DFT results

Crystal, System, Theory, Remark, Result
gas-phase dissociative ionization e⁻ + ZnMe(tBu) → ZnMe + tBu⁺ + 2 e⁻, -, B2GP-PLYP-D3(BJ)//ωB97X-D3(BJ), not checked against measurements, thermodynamic threshold energy at 0 K 9.24 eV
amorphous In-Ga-Zn oxide (In:Ga:Zn = 1:3:2), "O atom (bonded to 1 In and 2 Ga; 3.21 Å from the defect) at an O vacancy (charge 0; the missing O was bonded to 1 In and 2 Ga; nearest metals Ga at 1.5 Å, Ga at 1.6 Å, In at 2.7 Å, Zn at 3.3 Å and In at 3.5 Å)", r2SCAN, not checked against measurements; a learned potential made the glass; with the core hole its sign may differ, "ΔEB(O 1s, initial state) with respect to the pristine-film O average 0.05 eV; initial-state O 1s core-level shift (CLS) from the same atom's binding energy in the pristine structure -0.20 eV"
Hf(MeCp)(NH2) adsorbed on Hf/N-terminated HfN(100), -, rev-vdW-DF2, this method missed its lab check; the program warned about an electronic state, "E_form using solid Hf and CH4, NH3 and H2 gases as references 3.32 eV"
Ga2O3 in the amorphous state, "O atom (bonded to 3 Ga; 3.93 Å from the defect) at an O vacancy (charge 0; the missing O was bonded to 3 Ga; nearest metals Ga at 1.4 Å, Ga at 1.6 Å, Ga at 2.1 Å, Ga at 3.0 Å and Ga at 3.4 Å)", HSE06 on r2SCAN geometries, such values missed their lab check; a learned potential made the glass, C_Q (e²qQ/h) of ¹⁷O 4.39 MHz